DFT results

When a neutral Sc monovacancy (V_{Sc}) in La₂YSc in Cm (36-atom supercell) is calculated with DFT-PBEsol, the mean outward displacement of first-shell atoms from the defect site is -0.004 Å and the largest displacement of a host atom is 0.190 Å.